Simulation summary

With hybrid DFT (HSE06), we obtain for rhombohedral ordered In0.5Al0.5O (R-3m, no. 166) a theoretical band gap of 0.0 eV. With r2SCANh, we obtain for KBa31Ti7PN32 (P1) a theoretical band gap of 1.9 eV. When HfGe2 (Cmcm) is measured, the band gap is 0 eV (a metal, no gap). Calculations on monoclinic hafnium digermanide (C2/m, no. 12) with DFT (r2SCAN) yield a theoretical band gap of 0.0 eV. With hybrid DFT (HSE06), we obtain for triclinic Ga3Mg6Li2NaTe12 (P1, no. 1) a theoretical band gap of 1.5 eV. With DFT (r2SCAN), we obtain for rhombohedral Al3Zn3Sr4Si17 (R3c, no. 161) a theoretical band gap of 0.0 eV. Calculations on rhombohedral Al8LaSr3 (R3m, no. 160) with DFT (r2SCAN) yield a theoretical band gap of 0.0 eV. With hybrid DFT (HSE06), we obtain for Li2TiCl6 (R-3) a theoretical band gap of 3.4 eV. In the lab, CdIn2Se4 (pseudocubic, P-42m) shows a band gap of 1.61 eV (300 K, indirect, optical). With G0W0 with spin-orbit coupling, we obtain for spinel cadmium indium selenide a theoretical band gap of 1.1 eV. Calculations on rhombohedral CuHoO2 (R-3m, no. 166) with hybrid DFT (HSE06) (remark: 4f levels left out) yield a theoretical band gap of 3.9 eV. With hybrid DFT (HSE06), we obtain for SnGe6 (R-3) a theoretical band gap of 0.4 eV. Calculations on RbRh2Sb2 (I4/mmm) with r2SCAN+rVV10 yield a theoretical band gap of 0.0 eV. With hybrid DFT (HSE06), we obtain for monoclinic Ta2HfBi2Sr2O12 (Pc, no. 7) a theoretical band gap of 3.7 eV.